Q: What does r²SCAN+rVV10 give for CsSiPTe (space group C2/m)?
A: The formation energy is -0.5 eV/atom.

Task: estimate the r²SCAN result for KBeBr<sub>2</sub>Cl (space group C2/m).
Answer: optical dielectric constant 2.69

Task: estimate the r²SCAN+rVV10 result for ThTe (space group P63/mmc).
Answer: formation energy -1.2 eV/atom

Q: What does r²SCAN give for ScCrSe2S (space group P-1)?
A: The average volume per atom is 21 Å³ per atom.

Q: What does r²SCAN give for Tc<sub>5</sub>ZnGa<sub>3</sub>Si<sub>6</sub> (space group P-1)?
A: The formation energy is -0.5 eV/atom.

Task: estimate the optB86b-vdW result for rock-salt SnS (space group Fm-3m).
Answer: formation energy -0.5 eV/atom
Measurements on SnS (Pnma) find a formation enthalpy of -100 kJ/mol (298 K).

Task: estimate the DD-r²SCANH result for CaAlSiH (space group P3m1).
Answer: DD-r2SCANH minimum direct gap minus fundamental gap 0.81 eV

Task: estimate the r²SCAN result for BaAg<sub>2</sub>CuSe<sub>3</sub> (space group P2<sub>1</sub>/m).
Answer: formation energy -0.7 eV/atom

Task: estimate the r²SCAN+rVV10 result for SnIr2Se3 (space group Pm).
Answer: theoretical VBM–CBM gap 0.0 eV

Q: What does r²SCAN+rVV10 give for CsSrPSe4 (space group Pnma)?
A: The crystal density is 4.28 g/cm3, the ΔE vs. competing phases is -22 meV/atom and the E<sub>coh</sub> is 3.66 eV/atom.

Q: What does GGA-PBE give for half-Heusler LiAuSb?
A: The theoretical VBM–CBM gap is 0.0 eV.

Task: estimate the r²SCAN+rVV10 result for LuAgTe<sub>2</sub> (space group P-42<sub>1</sub>m).
Answer: static dielectric constant ε<sub>0</sub> 18